DFT results

Task: estimate the DFT-r2SCAN result for CuScSe2 (C2/m).
Answer: mean Bader basin volume (Cu) 13.9 Å³, mean Bader basin volume (Sc) 10.8 Å³ and mean Bader basin volume (Se) 29.2 Å³

Task: estimate the DFT-r2SCAN result for RuMnV (P3m1, trigonal).
Answer: mean Bader basin volume (V) 10.0 Å³, mean Bader basin volume (Mn) 12.0 Å³ and mean Bader basin volume (Ru) 18.3 Å³